Calculations on Pt_{Be} in wurtzite BeO (1 in every 18 substituted) with HSE yield an a-axis length of 2.726 Å, a cell parameter along the c axis of 4.501 Å, an average bond length at the dopant site (4 nearest neighbors) of 2.052 Å and a volumetric strain based on volume per atom of 6.164 %.
Calculations on a (010)-oriented surface of monoclinic Ca-Pd-Sn compound Ca₃Pd₂Sn₃ (C2/m) (9.2 Å thick film) with GGA-PBEsol yield an average DOS within approximately ±0.2 eV of the Fermi level of 0.531 states/eV per atom.